Calculated properties

Compound  Space group  System  Method  Result
HfPdNiGa  F-43m  on the lattice of TiPdNiGa  DFT (LDA)  DOS within ~0.2 eV of EF 0.596 states/eV per atom; ⟨vF⟩ 3.906 10⁵ m/s; maximum spin magnetic moment on a single atom 0.000 μB
AlB2-type NbB2  P6/mmm  -  r2SCAN+SOC  DOS within ~0.2 eV of EF 0.326 states/eV per atom